Calculated properties

We ran transition-state theory on r2SCAN+rVV10 on the reaction O-[C4H12NSi]* + AlMe2(OiPr) → O-AlMe(OiPr)* + [C4H12NSi]Me (AlMe2(OiPr) = isopropoxodimethylaluminium) at a full inhibitor layer of bis(dimethylamino)dimethylsilane (bound by SiMe2(NMe2)2 + H* → SiC4H12N* + C2H7N; 2.1 per nm²), less one molecule per cell, on amorphous SiO2 with 4.1 OH per nm² (1.45 nm² cell, gas at 10 Pa) (remark: not checked against measurements; one patch of a glass that a learned potential made; the reference layer relaxed to a lower form; the slab has a lower form; with estimated vibrations) and found that its log10 of the first-order pre-exponential factor for reaction of the adsorbed species in s⁻¹ at 250 °C is 13.1 and its log10(k/s⁻¹) from the adsorbed state at 250 °C is -9.4. We ran DFT-PBEsol on rutile TiO2 with 1 Ge for Ti in 8 formula units ((101) film clamped to the lattice of RuO2, space group P-1) (remark: not checked against measurements) and found that its energy of the strained cell relative to the stress-free cell is 10.8 meV per formula unit, its average in-plane stress σ_avg (> 0 for tension) is -3.9 GPa, its in-plane misfit strain from the basal lattice constant (tensile positive) is -2.40 % and its film in-plane strain set through cell parameter c (positive in tension) is 5.36 %. When orthorhombic PdHfSi (#62) (r2SCAN-optimized geometry with lattice parameters b < a < c) is calculated with r2SCAN + spin-orbit coupling + Boltzmann transport with a constant mean free path (remark: the same calculation in r2SCAN missed its lab check; its Fermi surface is small, so slight doping could change this greatly; the mean Hall coefficient's sign depends on the scattering that is assumed), the ordinary Hall effect (OHE) coefficient in a weak a-axis magnetic field at 295 K (negative for electrons) is -105 ×10⁻¹⁰ m³/C, the weak-field ordinary Hall coefficient at 295 K with the magnetic field along the b axis is 96.4 ×10⁻¹⁰ m³/C, the ordinary Hall coefficient R0 in the low-field limit (T = 295 K, H ∥ c, negative for electrons) is 56.1 ×10⁻¹⁰ m³/C and the orientationally averaged weak-field ordinary Hall coefficient at 295 K is 15.8 ×10⁻¹⁰ m³/C. We ran PBEsol + Landauer transport on the Σ29 (520)[001] symmetric tilt grain boundary in rock-salt TiN (remark: the same calculation in r2SCAN missed its lab check on pure metals' clean boundaries) and found that its RA is 1.48 fΩ m², its mean electron reflection probability is 64.0 % and its conductance per area from the Landauer formula is 0.4326 ×10¹⁵ S/m². We ran r2SCAN with semicore states on a Ga atom (bonded to 4 O at 1.80 to 1.85 Å) in a-InGaZnO₄ at a low density of 5.53 g/cm³ (sample 7, generated by quenching, no defect introduced) (remark: such values missed their lab check; a learned potential made the glass) and found that its ⁷¹Ga quadrupolar coupling constant C_Q is 16.0 MHz. We ran r2SCAN+rVV10//rev-vdW-DF2 on Al(N(CH3)2)Br2 adsorbed on Al-terminated γ-TiAl(110) (remark: the same calculation in rev-vdW-DF2 missed its lab check on binding energies; the slab's lower magnetic state isn't used) and found that its harmonic Gibbs free energy of adsorption at 10 Pa and 200 °C is -1.22 eV, its harmonic Gibbs free energy of adsorption at 10 Pa and 300 °C is -0.93 eV and its harmonic Gibbs free energy of adsorption at 10 Pa and 400 °C is -0.64 eV. We ran transition-state theory on r2SCAN+rVV10 on a single Cu adatom on Mo(110) with Ta in a quarter of its top layer (remark: not checked against measurements; the added element's arrangement is assumed) and found that its surface-diffusion hop rate per path, lowest-barrier direction, 25 °C is 450000 s⁻¹, its surface-diffusion hop rate per path, lowest-barrier direction, 100 °C is 9.2e+06 s⁻¹, its surface-diffusion hop rate per path, lowest-barrier direction, 250 °C is 2.9e+08 s⁻¹ and its surface-diffusion hop rate per path, lowest-barrier direction, 400 °C is 1.9e+09 s⁻¹. When the aqueous equilibrium [Cu(C2H4NO2)(H2O)4]⁺ + C2H4NO2⁻ ⇌ [Cu(C2H4NO2)2(H2O)] + 3 H2O (ligand, in any protonation state: glycinate) is calculated with r2SCAN-D4/SMD//B3LYP-D4 with 12 explicit outer waters (remark: the same calculation in ωB97M-V/SMD missed its lab check; the method's mean absolute error on like measurements is 1.9 log units), the log stability constant (log₁₀ K) at 25 °C is 7.1.